HSE06 predicts that a two-dimensional (2D) nanosheet of trigonal Mo1 S1 Te1 (space group P-3m1) (2-layer) has an ionization potential of 6.27 eV.